DFT results

| crystal | system | functional | remark | in-plane IR intensity per cell (x + y) [km/mol] |
|---|---|---|---|---|
| (101) surface of α-cristobalite SiO$_2$ with 4.9 Q³ silanols/nm² | band of the bend of OH bonded to Al (the higher in wavenumber of 2 such; one mode per cell) at the reacting site before the step Al-O-H* + Hf(NMe2)4 → Al-O-Hf(NMe2)3* + HNMe2 (earlier: AlMe3 monomer binds at O-H and loses Me as CH4, then H2O replaces the grafted group's Me with OH, releasing CH4 (twice)), 1.6 nm² cell | GGA-PBEsol | not checked against measurements; less sure, as it couples to atoms that were held; rough, from few k-points | 240 |